When interfacial Pt in the Ru(0001)/β-Si3N4(0001) coincidence-lattice supercell (optimal segregation site, A = 1.58 nm² per solute, coincidence lattice of 25:3 surface meshes, azimuthal rotation 30°, Si3N4 strained by 2.6% and 2.6%) is calculated with r2SCAN (remark: an idealized interface, with no sites tried inside the Si3N4), the minimum Pt-Si distance from the solute is 2.24 Å, the minimum Pt-Ru distance from the solute is 2.60 Å, the minimum Pt-N distance from the solute is 3.03 Å, the Bader charge of the Pt solute is -1.10 e and the Pt solute Voronoi volume is 13.9 Å³.